Computed values

crystal; space group; method; ΔHf [eV per atom]
Li6Mg3Tl; P21/m; r²SCAN; -0.11
cubic Laves phase V2Zr; -; r²SCAN; 0.06
Au2CaO4; I41/a; r²SCAN; -1.24
CdCuAgGeSe4; I-4; r²SCAN; -0.39
Cs2AgZn2; R-3m; r²SCAN; 0.00
Sc2Si2O7; P-1; r²SCAN; -3.35
MgPtF6; R-3; r²SCAN; -2.42
GaMnGe; P4/nmm; r²SCAN; -0.12
Ir2Si; Pnma; PBEsol; -0.51
In5Te; Cm; r²SCAN+rVV10; -0.08
PbRb2O3; Cmc21; r²SCAN+rVV10; -1.40
Mn2Ag3Ba4O4S4; Ibam; r²SCAN; -1.83
IrRh2Te6; C2/m; optB86b-vdW; -0.35
OsLiGe4; I4/mcm; r²SCAN; -0.12
Ir2Gd7Se2; Imm2; r²SCAN; -1.11
GaNbRh2; Fm-3m; r²SCAN; -0.56
ScRhSi2; Pnma; r²SCAN; -0.95
Co2Be3; Cmcm; r²SCAN; -0.16
ScTaRu2; Fm-3m; r²SCAN; -0.68
CuGa5Se4S4; P-42m; r²SCAN+rVV10; -0.71
LaGeH; Pnma; r²SCAN; -0.88
olivine-type ScLiSiO4; -; r²SCAN+rVV10; -3.27
Rb2CuSb; Cmcm; r²SCAN+rVV10; -0.38
La3BaTe4; Cmmm; r²SCAN+rVV10; -1.88